| compound | symmetry | theory | calculated energy band gap [eV] |
|---|---|---|---|
| orthorhombic Ca-Sn compound Ca5Sn2 | Cccm, #66 | HSE06 | 0.08 |
| orthorhombic CeVSb3 (cerium vanadium antimonide) | Pbcm, #57 | HSE06 | 0.00 |
| orthorhombic Sr2PtO3 (strontium platinum oxide) | Immm, #71 | HSE06 | 2.06 |
| monoclinic Rb2CoPt2S4 (rubidium cobalt platinum sulfide) | C2/m, #12 | HSE06 | 2.01 |
| rhombohedral Sr3Fe2O6 (strontium iron oxide) | R-3c, #167 | HSE06 | 2.54 |
| trigonal BaCrAsO6 | P312, #149 | r2SCAN+U | 1.18 |
| Co4IrS8 | C2/m | HSE06 | 0.07 |
| Ca2UF8 | I4/mmm | HSE06 | 3.46 |